Mn2C (space group Pnnm), (110) slab, slab: large by RPBE → adsorption energy of H by RPBE -0.76 eV
Ta7WSi16 (space group P222), (311) surface by RPBE → adsorption energy of H by RPBE -0.28 eV, adsorption energy of N by RPBE -0.68 eV, adsorption energy of H less that of N by RPBE 0.40 eV
trigonal Ir$_5$Po$_2$Rh$_2$Sn$_6$ (0001) (space group P-3m1), slab: large by RPBE → adsorption energy of H by RPBE 0.55 eV, adsorption energy of O by RPBE 2.16 eV, adsorption energy of H less that of O by RPBE -1.61 eV
orthorhombic InLi$_5$O$_4$ (111) (space group Pbca) by RPBE (remark: relaxed again to a volume 9% larger than its try's) → adsorption energy of H by RPBE -1.28 eV
Mn5RuN2 (space group Cmmm), (010) surface, slab: large by RPBE → adsorption energy of H by RPBE -0.11 eV, adsorption energy of N by RPBE -0.70 eV, adsorption energy of H less that of N by RPBE 0.59 eV
tetragonal Ge$_3$LaNi (100) (space group I4mm) by RPBE → adsorption energy of H by RPBE 0.11 eV, adsorption energy of CH3 by RPBE 0.88 eV, adsorption energy of H less that of CH3 by RPBE -0.77 eV
Mg8Ni7ZnBi8 (space group F-43m), (110) surface by RPBE (remark: relaxed again to a volume 8% larger than its try's) → adsorption energy of H by RPBE -0.37 eV
tetragonal CoCu$_4$Ni$_3$V$_4$ (001) (space group P4mm) by RPBE → adsorption energy of H by RPBE -0.05 eV, adsorption energy of S by RPBE -1.65 eV, adsorption energy of H less that of S by RPBE 1.60 eV
orthorhombic BaNiP (100) (space group Cmce) by RPBE → adsorption energy of H by RPBE -0.04 eV
wurtzite-derived Mg$_2$N$_3$P (100) by RPBE → adsorption energy of H by RPBE 0.57 eV
tetragonal Au$_2$FePd$_2$ (001) (space group I4/mmm), slab: large by RPBE → adsorption energy of H by RPBE 0.22 eV, adsorption energy of O by RPBE 2.88 eV, adsorption energy of H less that of O by RPBE -2.66 eV
rhombohedral Ga$_3$Ni$_8$Sn$_{10}$Zn$_3$ (0001) (space group R3m), slab: large by RPBE → adsorption energy of H by RPBE 0.24 eV, adsorption energy of CO by RPBE -0.53 eV, adsorption energy of H less that of CO by RPBE 0.77 eV